Calculated properties

r2SCAN on r2SCAN+rVV10 geometries predicts that a surface Si atom (bonded to H, Si and Ge, and to C of the adsorbate; 0.1 Å above the adsorbate-free surface's top heavy atom) beside reacted ZnMe2 (split into CH3Zn (on Ge) and CH3 (on Si)) on Si0.5Ge0.5(100)-(2×1), with one H on each dimer atom (coverage 0.82 per nm²) (remark: one random arrangement of the alloy; other products may be lower) has a ground-state Bader charge of Si of 1.44 e and a Bader atomic charge q(Si) in the core-hole final state, hole charge counted of 0.31 e.